{"compound": "short-circuited Pt(001)/PbTiO3(001)/Pt(001) capacitor with a tetragonal P4mm film", "system": "ferroelectric thickness 17 cation layers, PbO terminal planes, -2% strain along both in-plane axes, fcc platinum contacts strained to match the film, ideally abrupt interfaces, one domain", "method": "PBEsol on r2SCAN+rVV10 geometries", "remark": "the same calculation in r2SCAN+rVV10 missed its lab check; includes any change in the interface's bonding", "switching-induced shift of the electron injection barrier (P away from minus toward the electrode) [eV]": 0.59}
{"compound": "C", "space_group": "Fd-3m", "system": "As on C's site, charge 0, spin 1/2, about C3v symmetry, nucleus: C with 4 C at 1.54 Å, 4.64 Å from the atom with the most spin, mean of 3 alike", "method": "HSE06", "remark": "the cell is far too small for this state", "¹³C isotropic hyperfine parameter a_iso [MHz]": 31.2, "b(¹³C) (where A∥ = a + 2b) [MHz]": 0.22, "atomic spin population (Voronoi partitioning) [electrons]": 0.006, "s contribution to the site's PAW-sphere spin magnetisation [electrons]": 0.004, "PAW-sphere p spin population of the atom [electrons]": 0.001}